[PBEsol] trimethylsilylated α-cristobalite SiO2(101) (2.4 OSiMe3/nm², 2.4 OH/nm²), band of the O-H stretch of OH bonded to Si (one mode per cell) at the reacting site before the step O-H* + SiMe3(NMe2) → O-SiMe3* + HNMe2, 1.6 nm² surface cell (remark: one of several forms of this termination): mean length of the bonds involved in the stretch = 0.973 Å
[r2SCAN+rVV10] β-Si3N4(0001) with 6.0 NH2 and 6.0 NH per nm², band of the Si-N stretch of NH2 bonded to Si (mixed with the motion of the slab's own bonds; one mode per cell) at the reacting site before the step N-H* + SiHCl3 → N-SiHCl2* + HCl, 1.5 nm² cell: mean length of the bonds involved in the stretch = 1.728 Å, axial component of the bond's Cartesian interatomic force constant = 20.2 eV/Å², fraction of the band's vibrational character from the assigned motion = 79 %
[PBEsol] 2×1 Si(001) surface (clean except at the reaction site), band of the Si-Cl stretch of Cl bonded to Si (one mode per cell) at the reacting site before the step Cl* + H* → HCl(g) (at the two atoms of one dimer (Si-Cl and Si-H)), 2.4 nm² surface cell: mean length of the bonds involved in the stretch = 2.084 Å
[PBEsol] amorphous InGaZnO4 surface with 6.9 OH groups per nm², band of the Ga-O stretch of OH bonded to Ga (the higher in wavenumber of 2 such; one mode per cell) at the reacting site before the step O-H* + AlMe3 → O-AlMe2* + CH4, 1.2 nm² surface cell (remark: one small patch, and a learned potential made the glass): mean length of the bonds involved in the stretch = 1.786 Å